MoTiB (#63) / PBEsol with the coupling to phonons / Sommerfeld constant γ: 4.56 mJ/(mol K²)
Sn7Hg (#191) / PBEsol with the coupling to phonons / Sommerfeld constant γ: 16.30 mJ/(mol K²)
CuBaSi (#187) / PBEsol with the coupling to phonons / Sommerfeld constant γ: 9.30 mJ/(mol K²)
PtZr6Sb2 (#189) / PBEsol with the coupling to phonons / Sommerfeld constant γ: 20.44 mJ/(mol K²)